Calculated properties

Compound, Symmetry, System, Method, Result
NaSbSe2, R-3m, +1.5% biaxial strain parallel to (11-20), PET-OMat-S (machine-learned potential), lowest optical phonon at the zone centre (negative if imaginary) 48.76 cm⁻¹
TaNbAl4, F-43m, -, PET-MAD-S 1.6 (machine-learned potential), lowest optical phonon at the zone centre (negative if imaginary) 127.8 cm⁻¹
PtS, P42/mmc, -0.5% uniaxial strain along [100], PBEsol, lowest optical phonon at the zone centre (negative if imaginary) 107.5 cm⁻¹
KZnSH, R-3m, -, PET-MAD-S 1.6 (machine-learned potential), lowest optical phonon at the zone centre (negative if imaginary) 60.89 cm⁻¹
Heusler ScCu2In, Fm-3m, "+2% biaxial strain in the (001) plane, other dimensions held", PBEsol, lowest optical phonon at the zone centre (negative if imaginary) 104.8 cm⁻¹
La3AlO (lanthanum aluminum oxide), P4/mmm, -, PBEsol, lowest optical phonon at the zone centre (negative if imaginary) 73.27 cm⁻¹
RbCdIrH6 (rubidium cadmium iridium hydride), F-43m, -, PET-MAD-S 1.6 (machine-learned potential), lowest optical phonon at the zone centre (negative if imaginary) -167.8 cm⁻¹
AuAlI4 (gold aluminum iodide), I-4, -, PBEsol, lowest optical phonon at the zone centre (negative if imaginary) 23.38 cm⁻¹; mean electronic relative permittivity 4.957; long-wavelength refractive index (mean over directions) 2.226; birefringence (extraordinary less ordinary index) 0.061